DFT results

According to RPBE ΔSCF on r2SCAN+rVV10 geometries, a surface Pt atom (bonded to 9 Pt, and to O of the adsorbate; level with the adsorbate-free surface's top heavy atom; one of 2 alike) beside the adsorbed product of the step OMe* → O* + CH3* (earlier: OMe is adsorbed alone) on bare Pt(111) (coverage 0.94 per nm²) (remark: the program warned about the relaxation's electronic state; the product may have lower forms) has a core-level Pt 4f7/2 binding energy (from the Fermi level, calibrated to one measured line) of 71.27 eV and a core-level Pt 4f7/2 binding-energy shift (relative to the substrate's own line) of 0.20 eV.